| compound | space group | theory | exfoliation energy in the random phase approximation [meV Å⁻²] |
|---|---|---|---|
| ZrNBr | Pmmn | the RPA on parting layers (on PBEsol's orbitals, with r2SCAN+rVV10's spacing and relaxation) | 11.2 |
| BiScSe₃ | No. 160 | the RPA on parting layers (on PBEsol's orbitals, with rev-vdW-DF2's spacing and relaxation) | 21.2 |